{"compound": "BiInNa₂O₄", "space_group": "P2/m, monoclinic", "method": "r²SCAN", "electronic band gap at the r2SCAN level without SOC [eV]": 2.22}
{"compound": "Ga2Te2S", "space_group": "Cc", "method": "r²SCAN", "electronic band gap at the r2SCAN level without SOC [eV]": 1.80}
{"compound": "Ca₃O₉Si₂Zr", "space_group": "P2₁/c, monoclinic", "method": "r²SCAN", "electronic band gap at the r2SCAN level without SOC [eV]": 5.22}
{"compound": "WTeSe", "space_group": "P-6m2", "method": "r²SCAN", "electronic band gap at the r2SCAN level without SOC [eV]": 0.61}
{"compound": "In₃LaSe₆", "space_group": "P2₁/m, monoclinic", "method": "r²SCAN", "electronic band gap at the r2SCAN level without SOC [eV]": 0.73}
{"compound": "BiFSe₂Sr", "space_group": "P4/nmm, tetragonal", "method": "r²SCAN", "electronic band gap at the r2SCAN level without SOC [eV]": 0.86}
{"compound": "NH4B11O16(OH)2", "space_group": "C2/c", "method": "r²SCAN", "electronic band gap at the r2SCAN level without SOC [eV]": 6.52}
{"compound": "C₁₈H₁₂CuIN₆S₂", "space_group": "P1̄, triclinic", "method": "r²SCAN", "electronic band gap at the r2SCAN level without SOC [eV]": 0.97}